Pt dopant on the interfacial Ni site of the NiSi(212)/Si(001) contact, 2D concentration of 1.69×10¹⁴ atoms per cm² / DFT-HSE06 (remark: the contact is strongly strained; an idealized interface; the same calculation in r2SCAN failed its lab check) / energy relative to the main interface site (in place of Ni, in the second atomic layer of NiSi) 0.00 eV / energy relative to the main interface site (in place of Ni, in the third atomic layer of NiSi) 0.09 eV / energy relative to the main interface site (in place of Ni, in the interior of NiSi) 0.21 eV
phosphorus replacing germanium at the interface between NiGe(010) and Ge(001), 2D concentration of 1.55×10¹⁴ atoms per cm² / DFT-r2SCAN (remark: a lone dopant may differ; an idealized interface; this method failed its lab check) / energy relative to the main interface site (in place of Ge, in the third atomic layer of NiGe) 0.29 eV / energy relative to the main interface site (in place of Ge, in the interior of NiGe) 0.23 eV